Calculated properties

compound  space group  system  method  remark  result
AgSnBi  #107  (110) slab, 11.9-Å-thick slab  DFT-HSE06  -  calculated energy band gap 0.00 eV
NaAuO2  #63  Au-site Ni, 1/8 substitution  DFT-HSE06  -  calculated highest occupied to lowest unoccupied eigenvalue gap 2.211 eV; net spin magnetization integrated over the cell 1 Bohr magnetons; largest on-site spin moment 0.831 Bohr magnetons
SrYPt2P2  #164  P-site S, 1/8 substitution  DFT-r2SCAN  -  electronic DOS in a window of about ±0.4 eV centered on the Fermi energy 0.244 states/eV per atom
VCrFe2  F-43m  Ru substituting for Fe (next to 4 Cr and 4 Fe), 6.25% Ru  DFT-r2SCAN  doubtful  electronic DOS in a window of about ±0.4 eV centered on the Fermi energy 0.960 states/eV per atom; spin polarisation in the vicinity of the Fermi level 37.60 %; net spin magnetization integrated over the cell 30.06 Bohr magnetons; largest on-site spin moment 2.478 Bohr magnetons
InGa2Al5N8  #21  neutral Al on the Ga site, simulation box of 32 atoms  N12  -  median optical excitation energy 7.771 eV
Ba2ThAg2Se5  #12  -  DFT-PBEsol  -  lowest Γ-point phonon frequency excluding acoustic modes (imaginary reported as negative) 39.07 cm⁻¹
K3In2Br5  #139  (110) slab, 6.5-Å-thick slab  DFT-r2SCAN  -  γ_surf 0.09 J m-2
Fe3Co  P4/nmm  neutral Co vacancy, 32-atom cell  r²SCAN+rVV10  -  electronic DOS in a window of about ±0.4 eV centered on the Fermi energy 0.453 states/eV per atom; spin polarisation in the vicinity of the Fermi level -42.42 %; net spin magnetization integrated over the cell 78.21 Bohr magnetons; largest on-site spin moment 2.992 Bohr magnetons